Simulation summary

We ran DD-PBE0 on HSE06 geometries on the Al_Hf–In_Hf center in m-HfO2 (charge -1, spin 1/2, about C1 symmetry, nucleus: Hf with 7 O at 2.03 to 2.28 Å, 3.68 Å from the atom with the most spin) (remark: this charge is never the stable one; the isotropic part lacks core polarization) and found that its isotropic ¹⁷⁷Hf hyperfine coupling a is -3.65 MHz and its axial ¹⁷⁷Hf hyperfine coupling b (A∥ = a + 2b) is 0.97 MHz.

When the La_Hf–W_Hf center in ordered Hf0.5Zr0.5O2 (No. 7) (polar orthorhombic phase, Hf and Zr in alternate (001) planes, charge -1, spin 1, about C1 symmetry, nucleus: Hf with 7 O at 2.04 to 2.24 Å, 3.48 Å from the atom with the most spin) is calculated with PBEsol on HSE06 geometries (remark: hardly checked against measurements for such a metal; the isotropic part lacks core polarization), the isotropic ¹⁷⁷Hf hyperfine coupling a is 8.17 MHz and the axial ¹⁷⁷Hf hyperfine coupling b (A∥ = a + 2b) is 0.42 MHz.